DFT results

a Ga dangling bond (backed by two As and one O) with Mg in place of the Ga near the interface of Al2O3 on Ga-terminated GaAs(001), 0.7 Å into the GaAs from interface 1, the upper cation-terminated (001) face of GaAs against Al2O3 by HSE (remark: one site in one model; shallow levels aren't counted; the defect moves or rebonds away from this site) -> stable charge state q at EF = EV (GaAs) 2 e, stable defect charge state at EF = EC of GaAs 0.00 e